Crystal & Symmetry & Functional & Result & experimental value \\
\hline
MnBi & P6_3/mmc, #194 & DFT-r2SCAN & density 8.90 g/cm³; energy above competing phases 42 meV/atom; cohesive energy 2.76 eV/atom; states at Fermi level 0.27 per eV per atom & MnBi (hexagonal, P63/mmc): density 8.8 g/cm³ \\
Co3Pt & Pm-3m, #221 & DFT-r2SCAN & density 12.65 g/cm³; energy above competing phases 33 meV/atom; cohesive energy 5.05 eV/atom; states at Fermi level 0.61 per eV per atom & - \\
LiGaSiO4 & R3, #146 & DFT-r2SCAN & density 3.45 g/cm³; energy above competing phases -20 meV/atom; cohesive energy 5.52 eV/atom & - \\
CsAuUTe3 & Cmcm, #63 & DFT-PBE & density 7.14 g/cm³; energy above competing phases -44 meV/atom; cohesive energy 3.62 eV/atom; states at Fermi level 0.54 per eV per atom & - \\